When cubic intermetallic SrLi in Pm-3m is calculated with PET-OMAD-S (machine-learned potential), the ΔE<sub>mix</sub> vs. Im-3m Sr and Im-3m Li is 13.32 meV atom⁻¹.

We ran r2SCAN on cubic intermetallic Sr<sub>3</sub>Li in Fm-3m (remark: doubtful: it includes the strain energy of another functional's geometry) and found that its ΔE<sub>mix</sub> vs. Im-3m Sr and Im-3m Li is 87.32 meV atom⁻¹.